First-principles data

r2SCAN predicts that WZn$_2$AgO$_6$ (space group C2/m) has an average on-site plus induced spin moment μ$_s$ per Ag of 1 μ_B.

r²SCAN+SOC predicts that C$_4$H$_{17}$N$_8$O$_4$PS$_2$ (space group P-1) has a SOC-induced valence-band spin splitting of 0.00 meV, a VB spin-splitting coefficient α of 0.00 eV Å, a CB spin splitting of 0.00 meV and a CB spin-splitting coefficient α of 0.00 eV Å.